Simulation summary

O$_{4}$S$_{3}$Y$_{4}$ (Amm2), at p = 1.5 GPa
functional: vdW-DF-cx
directional harmonic mean hole mass ⟨1/m$_{h}$*⟩⁻¹: 0.890 m₀

CS2 (P42/mnm)
functional: LDA
remark: doubtful
directional harmonic mean hole mass ⟨1/m$_{h}$*⟩⁻¹: 1.189 m₀